Simulation summary

With r²SCAN, we obtain for Al2Be3Si6O18 beryl a net magnetization of 0.0 μB per atom.
Calculations on ordered K0.5Na0.5AsTeO6 (P312, #149) with r2SCAN+rVV10 yield a ρ_calc of 4.59 g cm⁻³, an energy relative to competing phases of 1 meV per atom and a cohesive energy (E_coh) of 4.08 eV per atom.